Formula; Space group; System; Theory; Remark; Result
tetragonal La4SbTe7; P-4m2; neutral tellurium monovacancy (VTe) (site 5 of 5), 24-atom supercell, elemental reference states; rMS-RPBEl; doubtful: it includes the strain energy of another functional's geometry; formation energy E_f 3.2 eV
Ag4Al; C2/m; Au substituting for Ag, 1 in 24; DFT-r2SCAN; -; electronic density of states near the Fermi level (within about 0.4 eV) 0.269 states/eV per atom
cubic K2UBr6; Fm-3m; -; MS-PBEl; doubtful; "electronic density of states near the Fermi level (within about 0.4 eV) 0.471 states/eV per atom; spin polarisation in the vicinity of the Fermi level 100 %"
tetragonal Ca2PtZn3Ga4; P-4m2; neutral gallium antisite on the calcium site (GaCa), 30-atom supercell, elemental reference states; BLYP; doubtful: it includes the strain energy of another functional's geometry; formation energy E_f 2.7 eV
orthorhombic MgPb4S5; Immm; neutral lead monovacancy (VPb) (site 2 of 2), 30-atom supercell, elemental reference states; DFT (LDA); doubtful: it includes the strain energy of another functional's geometry; formation energy E_f 2.5 eV
Mg2Ni3In3; P63/mcm; Cd substituting for In, 1 in 12; mBEEF; doubtful: it includes the strain energy of another functional's geometry; substitution energy E_sub 0.6 eV
orthorhombic V3Ru5 (100) surface; Pbam; 7.8-Å-thick slab; DFT-HSE06; -; computed band gap 0.0 eV
orthorhombic IrPTe (001) surface; Pbca; 6.1-Å-thick slab; DFT-PBEsol; -; surface energy per unit area 0.8 J/m^2
Ba4LaSn3O12; Im-3m; -; vdW-DF; -; electronic density of states near the Fermi level (within about 0.4 eV) 0.613 states/eV per atom
post-perovskite calcium iridate (110) surface; -; 12.1-Å-thick slab; DFT-HSE06; doubtful; maximum local spin moment 0.557 μB
monoclinic Ba4C4BrCl; C2; -; TM; -; formation energy referenced to the C2/c phases of Ba2C2Br and Ba2C2Cl 2.171 meV/atom
rhombohedral Sc3GaO6; R-3; cadmium incorporated on the scandium sublattice (CdSc), substitution level 1/12; TM; doubtful: it includes the strain energy of another functional's geometry; substitution energy E_sub 7.9 eV